Calculations on RbNaTeI6 (P312) with PET-MAD-S 1.6 (machine-learned potential) (remark: doubtful: it relaxed to a cell whose proportions differ from the given one's by over 8%) yield a volume of 49.8 Å³/atom.
With HSE06, we obtain for CdHg2Zn2O5 (R3m) a volume of 14.8 Å³/atom.
Calculations on TaIrRhNi (Pmmm) with mBEEF yield a volume of 13.5 Å³/atom.
Calculations on BaCuIn (P-6m2) with PBEsol yield a volume of 28.5 Å³/atom.
With r²SCAN, we obtain for HfTiN2O (I4mm) ((110) in-plane biaxial strain of +0.8%) a volume of 15.9 Å³/atom.
Calculations on NiAlGe (F-43m) (at 16 GPa) with AM05 yield a volume of 13.1 Å³/atom.
Calculations on LaBiO2S (I4mm) with MACE-MPA-0+D3(BJ) (machine-learned potential) yield a volume of 18.3 Å³/atom.
With r²SCAN, we obtain for LaPd2Pt2Ag (Imm2) a volume of 18.5 Å³/atom.
With HSEsol, we obtain for Ta5Mn (P4/mmm) a volume of 16.5 Å³/atom.
With r²SCAN, we obtain for ordered Fe2Sb0.5As0.5 (Imma) a volume of 15.3 Å³/atom.
With PBEsol, we obtain for InGa2As2Sb (Cm) a volume of 26.5 Å³/atom.
With optB88-vdW, we obtain for Cd2Ga2S5 (P-3m1) a volume of 21.9 Å³/atom.